DFT results

Task: estimate the HSE06 result for a neutral Pd-on-Cu antisite (5-fold site) in La2PdCu3Ge4 (P-4m2) (30-atom cell).
Answer: electronic DOS in a window of about ±0.4 eV centered on the Fermi energy 0.352 states/eV per atom

Q: What does r2SCAN give for As substituting for P in α-HfBaP₂O₈ (site fraction 1/6) (remark: doubtful)?
A: The substitutional energy is 4.15 eV.

Q: What does HISS give for As substituting for P in a sheet of AlNaP₂Se₆ (25% As doping)?
A: The valence band maximum below the vacuum level is 7.11 eV.

Task: estimate the PBEsol result for the (001) surface of ZrCoSi (Pnma) (14.1 Å film).
Answer: specific surface energy 2.79 J/m²

Q: What does r2SCAN give for the (110) surface plane of MoV (Pm3̄m, #221) (10.7 Å slab)?
A: The workfunction is 4.64 eV.

Task: estimate the HSE06 result for neutral antisite Ag on the La sublattice in Ag₂LaO₄ (C2/c, #15) (28-atom host supercell, chemical potentials taken from the elemental phases) (remark: doubtful: it includes the strain energy of another functional's geometry).
Answer: ΔE_f 9.59 eV

Task: estimate the HSE12 result for the (112̄0) surface plane of MoMnP₂ (P6₃/mmc, #194) (4.8 Å slab).
Answer: net magnetization 0.82 μB per atom

Task: estimate the r2SCAN result for the (010) surface plane of VTiZr₃N₅ (Imm2, #44) (6.7 Å slab) (remark: not the ground state).
Answer: workfunction 2.41 eV